Task: estimate the PET-OMAD-S (machine-learned potential) result for a sheet of SnGeSe4 (-2.4% biaxial strain in its plane).
Answer: E(ε) − E(0) 12.78 meV per atom and average in-plane stress σ_2D (+ tensile, − compressive) -2.272 N/m

Task: estimate the SevenNet-l3i5 (machine-learned potential) result for In1 Pt1 Ru1 Sb1 [Cm, no. 8] (+2.4% (001) biaxial strain).
Answer: E(ε) − E(0) 9.388 meV per atom and ⟨σ_∥⟩ (tension positive) 3.156 GPa

Task: estimate the GGA-PBE result for Co2 Ge1 Ru2 Si3 [Pm, no. 6] (remark: doubtful: it includes the strain energy of another functional's geometry).
Answer: E_form -0.42 eV atom⁻¹

Task: estimate the GGA-PBE result for antiperovskite Fe2Ni2N [P4/mmm, no. 123].
Answer: average DOS within approximately ±0.2 eV of the Fermi level 0.881 states/eV per atom, electron spin polarization in an energy window around E_F -64.97 % and highest spin magnetic moment among all atomic sites 2.756 Bohr magnetons

Task: estimate the optB88-vdW result for Sr3Pt2S7 [C2/m] (at 1 GPa).
Answer: computed energy band gap 0.00 eV

Q: What does GGA-PBEsol give for Co1 Mn1 O6 Sr2 [Fm-3m, no. 225]?
A: The average DOS within approximately ±0.2 eV of the Fermi level is 0.723 states/eV per atom, the electron spin polarization in an energy window around E_F is -10.03 % and the highest spin magnetic moment among all atomic sites is 2.611 Bohr magnetons.

Task: estimate the rVV10 result for AuSb2GaTe5 [P3m1].
Answer: a-axis lattice constant 4.333 angstrom, unit-cell parameter c 16.76 angstrom, crystal density 6.996 g/cm³ and nearest-neighbor distance averaged over all atoms 3.015 angstrom

Task: estimate the MACE-MPA-0+D3(BJ) (machine-learned potential) result for Ag1 I1 O4 [I-42m, no. 121] (+1% (001) biaxial strain) (remark: without LO-TO splitting).
Answer: maximum zone-center phonon frequency (no LO-TO splitting) 748 cm-1

Q: What does GGA-PBEsol give for sinoite (Si2N2O) (-2.4% (001) biaxial strain)?
A: The maximum distance from O to its first-shell neighbors is 1.625 angstrom and the lattice strain perpendicular to the (001) planes is 0.409 %.

Task: estimate the GGA-PBEsol result for O9 Re1 W2 [P-3m1, no. 164] (+2.4% (0001) biaxial strain).
Answer: average DOS within approximately ±0.4 eV of the Fermi level 0.144 states/eV per atom, E(ε) − E(0) 14.02 meV per atom and ⟨σ_∥⟩ (tension positive) 6.985 GPa

Task: estimate the r2SCAN+D3(BJ)-ATM result for cubic SrCl2 (-1% (001) biaxial strain).
Answer: computed smallest direct gap 5.940 eV
Measurements on unstrained SrCl2 (Fm-3m) find a band gap of 7.5 eV.

Task: estimate the PBE+D3(BJ) result for Mo1 Se4 W1 [P-6m2, no. 187] (+1.2% (0001) biaxial strain).
Answer: effective mass of electrons 0.53 m0

Task: estimate the GGA-PBEsol result for Cd1 O4 Zn3 [P3m1, no. 156] (+1.5% (0001) biaxial strain).
Answer: mean atomic volume 13.0 Å³/atom

Task: estimate the PET-OMat-S+D3(BJ) (machine-learned potential) result for Al1 In1 Se3 [R-3c, no. 167] (under an applied pressure of 6 GPa).
Answer: mean atomic volume 20.8 Å³/atom

Q: What does GGA-PBEsol give for body-centered tetragonal In?
A: The elastic stiffness c33 is 50.01 GPa and the elastic stiffness c44 is 13.23 GPa.
In experiments on it, the C33 is 44.4 GPa (single crystal, 293 K) and the C44 is 6.51 GPa (single crystal, 300 K).

Task: estimate the DFT-LDA result for MnFe2Pt4Ni5 [Pmm2].
Answer: average DOS within approximately ±0.4 eV of the Fermi level 1.018 states/eV per atom, electron spin polarization in an energy window around E_F -23.05 % and highest spin magnetic moment among all atomic sites 3.108 Bohr magnetons